1. Al(CH3CH(CH2)CH3)2(EtCp) adsorbed on Al/Ni-terminated NiAl(110): rev-vdW-DF2 (remark: some starts fell apart, so it may be short-lived) shortest adsorbate-to-substrate Al–Ni bond distance 2.52 Å, shortest bond from adsorbate Al to surface Al 2.92 Å, shortest adsorbate-to-substrate C–Al bond distance 2.52 Å, r_max(Al–C), adsorbate-internal bonds 2.18 Å, longest C-C bond length in the adsorbate 1.55 Å